Calculated properties

amorphous TiO$_{2}$ surface with an OH density of 4.1 nm⁻², reaction O-H* + Ru(tmm)(CO)3 → O-Ru(CO)3(tmm·H)* (Ru(tmm)(CO)3 = tricarbonyl(trimethylenemethane)ruthenium), surface cell area 1.46 nm² by optB88-vdW//r2SCAN+rVV10 (remark: not checked against measurements; one patch of a glass that a learned potential made) => energy of the adsorbed products relative to the separated reactants -1.34 eV
Mg at the Σ3 (111)[1$\bar{1}$0] symmetric tilt grain boundary in bcc Mo, substitutional (Mo replaced), solute loading 1.45 atoms per nm² by PBEsol + Landauer transport (remark: the same calculation in r2SCAN missed its lab check on pure metals' clean boundaries; may not be converged) => ΔRA relative to the clean boundary 0.026 fΩ m², specific resistance 0.798 fΩ m², average electron reflection coefficient 50.0 %, area-normalized Landauer conductance 0.6264 ×10¹⁵ S/m²
process SiCl$_{2}$(C$_{2}$H$_{4}$)(g) + e⁻ → SiCl(C$_{2}$H$_{4}$)⁺(g, rearranged) + Cl(g) + 2e⁻ by CCSD(T)//ωB97X-D3(BJ) (remark: not checked against measurements) => thermochemical threshold E$_{th}$(0 K) 11.76 eV
gaseous GaH(OMe)⁺, singlet, cation of: hydrido(methoxo)gallium by ωB97X-D3(BJ) => net Hirshfeld charge on the Ga atom 0.98 e, charge from Hirshfeld population analysis on the lone H bound to the central Ga 0.04 e, Hirshfeld charge of the OMe group -0.02 e
SiCl$_{4}$/r-SnO$_{2}$(110) (clean), molecular adsorption, coverage 0.78 nm⁻² by ωB97M-V//r2SCAN+rVV10 (remark: not checked against measurements; depends on the slab's thickness; at best metastable, as a reacted form is lower in r2SCAN+rVV10) => electronic adsorption energy ΔE$_{ads}$, exothermic negative -1.01 eV
methylated amorphous SiO2 (a model of SiOCH), with 2.8 Si-CH3 and 1.4 OH per nm², reaction O-H* + Ru(tmm)(CO)3 → O-Ru(CO)3(tmm·H)* (Ru(tmm)(CO)3 = tricarbonyl(trimethylenemethane)ruthenium) at a full inhibitor layer of butylphosphonic acid (bound by BuPO3H2 + OH* → PC4H10O3* + H2O; 0.7 per nm²), 1.45 nm² cell by r2SCAN+rVV10 (remark: one patch of a glass that a learned potential made; the slab may have a lower form) => H–C distance between the reacting atoms in the transition state 1.93 Å, Ru–O distance between the reacting atoms in the transition state 2.75 Å, O–H distance between the reacting atoms in the transition state 0.98 Å, Ru–C distance between the reacting atoms in the transition state 3.15 Å
amorphous Si$_{3}$N$_{4}$, surface groups: 4.3 NH$_{2}$/nm² + 4.3 NH/nm², reaction [C4H6O2]H* + RuO4 → [C4H6O2]ORuO2(OH)* at a full inhibitor layer of butanoic acid (bound by nPrCOOH + NH2* → C4H7O2* + NH3; 4.3 per nm²), 1.16 nm² supercell, gas pressure 10 Pa by transition-state theory on r2SCAN+rVV10 (remark: not checked against measurements; its edge-sharing tetrahedra may be unusually reactive; one patch of a glass that a learned potential made; the slab has a lower form; with estimated vibrations) => log10 of the net rate per site in s⁻¹ at 150 °C, ignoring competing reactions -5.7, log10 of the net rate per site in s⁻¹ at 250 °C, ignoring competing reactions -4.5, log10 of the net rate per site in s⁻¹ at 350 °C, ignoring competing reactions -3.6
Si0.5Ge0.5(100)-(2×1), with one Cl on each dimer atom, reaction Cl* + GeH4 → H* + GeH3Cl, 1.22 nm² cell by HSE06-D3(BJ)//r2SCAN+rVV10 (remark: not checked against measurements; one random arrangement of the alloy) => energy of the adsorbed products relative to the separated reactants -0.05 eV, reaction energy to the fully separated products, referenced to the separated reactants 0.07 eV, energy of desorption of the volatile product 0.12 eV
wurtzite GaN doped with 8.33% In on the cation sites, (0001) film, -1% biaxial strain, one Ga$_{44}$In$_{4}$N$_{48}$ SQS by DFT-LDA (remark: not checked against measurements) => k_t² 1.4 %
germanium (Ge), Ge vacancy, at the measured lattice, charge 0, atom: Ge with 3 Ge at 2.52 to 2.53 Å, 2.0 Å from the defect by r2SCAN ΔSCF (remark: such values missed their lab check; the ground state's spin is unsure; one k-point can split like atoms by about 0.3 eV) => E$_{B}$(Ge 2p) − E$_{B}$(Ge 2p, perfect crystal) -0.80 eV, Ge 2p initial-state CLS vs. defect-free bulk -0.76 eV, final-state term of the Ge 2p CLS (referenced to the defect-free bulk) -0.04 eV
a shorted capacitor of polar (Pca21) Hf0.5Zr0.5O2 (001) between Ni(110) electrodes, 8 cation planes thick, ordered alloy, fcc Ni strained to fit the film, abrupt single-domain model, polarization counted from cubic fluorite by RPBE on r2SCAN+rVV10 geometries (remark: not checked against measurements) => electric field across the film thickness (negative when opposing the polarisation) 3.1 MV/cm
silicon (Si), Ru interstitial defect, charge 0, spin 1, about Td symmetry, nucleus: Si with 4 Si at 2.36 Å, 6.08 Å from the atom with the most spin, mean of 24 alike by r2SCAN on HSE06 geometries (remark: the isotropic part lacks core polarization) => isotropic HFCC of ²⁹Si -1.16 MHz, anisotropic ²⁹Si hyperfine constant b (A∥ = a + 2b) -0.35 MHz
CH$_{2}$OH* -> HCHO* + H* on PtSi(011) with Si termination, in the b < a < c setting by rev-vdW-DF2 (remark: not checked against measurements) => reaction energy with each species adsorbed separately -0.84 eV
glassy InGaZnO$_{4}$, In atom (neighbours O at 2.09, 2.10, 2.18, 2.18 and 2.21 Å; nearest metal Zn at 3.26 Å; 4.86 Å from the defect) at an O vacancy (charge +1; the missing O was bonded to 2 In and 1 Ga; nearest metals In at 2.1 Å, In at 2.2 Å, Ga at 3.0 Å, In at 3.2 Å and Ga at 3.5 Å) by LAK on r2SCAN geometries (remark: not checked against measurements; a learned potential made the glass; it may ionize in a larger cell; the isotropic part lacks core polarization; this form is never the stable one in HSE06) => ¹¹⁵In isotropic hyperfine coupling constant 214 MHz, principal hyperfine parameter A$_{ii}$ of ¹¹⁵In (smallest in magnitude) 209 MHz, ¹¹⁵In A-tensor principal value (middle by absolute value) 209 MHz, ¹¹⁵In hyperfine coupling tensor principal component (largest in magnitude) 226 MHz
bare (100) face of TiN, surface N atom (bonded to 5 Ti, and to Ta of the adsorbate; 0.1 Å above the adsorbate-free surface's top heavy atom) beside intact adsorbed TaCl5, adsorption density 0.86 nm⁻² by r2SCAN+rVV10 => length of the shortest nitrogen–titanium bond 2.05 Å, N-Ti bond length (max) 2.17 Å, distance from surface N to the bonded Ta atom of the adsorbate 2.14 Å
encounter complex for gas-phase conversion of CuCl and BH$_{3}$ into CuH and BH$_{2}$Cl by ligand exchange, spin multiplicity 1 by ωB97X-D3(BJ) => B–Cl distance (bond formed in the reaction) 4.14 Å, B-Cl Mayer bond order (bond formed by the reaction) 0.05